Calculated properties

- NbVCo2Ge2 (Pm): DFT-r2SCAN electron mass (normal to the ab plane) 0.35 m_e, electron mass (along b) 0.63 m_e, electron mass (along a) 0.65 m_e
- Li2 Se4 Tl2 U1 (C2/m, monoclinic): r2SCAN+rVV10 electron mass (along b) 2.5 m_e, electron mass (at 6° from c) 3.2 m_e, electron mass (at 6° from the normal to the bc plane) 5.9 m_e
- RbCaIBr2 (P4mm): r2SCAN+rVV10 electron mass (in the ab plane) 0.38 m_e, electron mass (along c) 0.41 m_e
- iron(III) vanadate (Pnc2, orthorhombic): r2SCAN+U electron mass (along a) 1.5 m_e, electron mass (along b) 2.5 m_e, electron mass (along c) 6.1 m_e